Calculated properties

rhombohedral MgSrZn2 [R-3m], (11-20) surface plane, 9.2 Å thick layer / HSE06 / vacuum work function: 3.41 eV
tetragonal CaGaIn6 [P4/mmm] / HISS / DOS near EF (about ±0.4 eV): 0.369 states/eV per atom